DFT results

We ran r2SCAN+rVV10 on monoclinic C7H15ClN2O (P2_1) and found that its electric field gradient V_zz at O is -16.3 ×10²¹ V/m², its quadrupole asymmetry parameter for oxygen is 0.97, its size of the O NMR quadrupolar coupling C_Q is 10.1 MHz, its frequency of the uppermost O NQR line is 2.68 MHz, its electric field gradient V_zz at Cl is 2.18 ×10²¹ V/m² and its quadrupole asymmetry parameter for chlorine is 0.44.
We ran r2SCAN+rVV10 on triclinic C16H12O11U (P-1) and found that its electric field gradient V_zz at U is 109 ×10²¹ V/m² and its quadrupole asymmetry parameter for uranium is 0.07.
We ran r²SCAN on monoclinic palladium pyrophosphate (Pd2P2O7) (C2/c) and found that its electric field gradient V_zz at P is 5.05 ×10²¹ V/m² and its quadrupole asymmetry parameter for phosphorus is 0.80.
When trigonal As2P2Ti3Zr (P3m1) is calculated with r²SCAN, the electric field gradient V_zz at Zr is -2.11 ×10²¹ V/m², the quadrupole asymmetry parameter for zirconium is 0.00, the size of the Zr NMR quadrupolar coupling C_Q is 8.99 MHz and the frequency of the uppermost Zr NQR line is 2.70 MHz.
When tetragonal AuRuSc2 (P4/mmm) is calculated with r²SCAN, the electric field gradient V_zz at Sc is 0.48 ×10²¹ V/m², the quadrupole asymmetry parameter for scandium is 0.00, the size of the Sc NMR quadrupolar coupling C_Q is 2.53 MHz, the frequency of the uppermost Sc NQR line is 0.542 MHz, the electric field gradient V_zz at Ru is 7.77 ×10²¹ V/m² and the quadrupole asymmetry parameter for ruthenium is 0.00.
We ran r2SCAN+U+rVV10 on tetragonal Cl5FTl2V (I4mm) and found that its electric field gradient V_zz at F is 4.51 ×10²¹ V/m² and its quadrupole asymmetry parameter for fluorine is 0.00.
We ran r²SCAN on NiAu5Zn4 (P4/mmm) and found that its electric field gradient V_zz at Ni is 1.33 ×10²¹ V/m², its quadrupole asymmetry parameter for nickel is 0.00, its size of the Ni NMR quadrupolar coupling C_Q is 5.21 MHz and its frequency of the uppermost Ni NQR line is 2.60 MHz.
We ran r²SCAN on orthorhombic AgBa2GeSi2 (Fmmm) and found that its electric field gradient V_zz at Si is 2.04 ×10²¹ V/m² and its quadrupole asymmetry parameter for silicon is 0.11.
When orthorhombic AtLuSe (Pmmn) is calculated with r2SCAN+rVV10, the electric field gradient V_zz at Lu is -0.81 ×10²¹ V/m², the quadrupole asymmetry parameter for lutetium is 0.09, the size of the Lu NMR quadrupolar coupling C_Q is 68.3 MHz, the frequency of the uppermost Lu NQR line is 14.6 MHz, the electric field gradient V_zz at Se is 1.65 ×10²¹ V/m² and the quadrupole asymmetry parameter for selenium is 0.58.
When hexagonal AlC2Cr4Si (P-6m2) is calculated with r²SCAN, the electric field gradient V_zz at Al is -3.38 ×10²¹ V/m², the quadrupole asymmetry parameter for aluminum is 0.00, the size of the Al NMR quadrupolar coupling C_Q is 12.0 MHz, the frequency of the uppermost Al NQR line is 3.59 MHz, the electric field gradient V_zz at Si is -6.97 ×10²¹ V/m² and the quadrupole asymmetry parameter for silicon is 0.16.
When triclinic C10H8ClN3O2Zn (P-1) is calculated with r2SCAN+rVV10, the electric field gradient V_zz at Zn is -4.99 ×10²¹ V/m², the quadrupole asymmetry parameter for zinc is 0.83, the size of the Zn NMR quadrupolar coupling C_Q is 14.7 MHz, the frequency of the uppermost Zn NQR line is 4.01 MHz, the electric field gradient V_zz at Cl is 10.2 ×10²¹ V/m² and the quadrupole asymmetry parameter for chlorine is 0.06.
We ran r2SCAN+rVV10 on BaPdAuBi2 (P21/m) and found that its electric field gradient V_zz at Ba is 1.93 ×10²¹ V/m², its quadrupole asymmetry parameter for barium is 0.83, its size of the Ba NMR quadrupolar coupling C_Q is 11.0 MHz, its frequency of the uppermost Ba NQR line is 6.09 MHz, its electric field gradient V_zz at Pd is -1.13 ×10²¹ V/m² and its quadrupole asymmetry parameter for palladium is 0.34.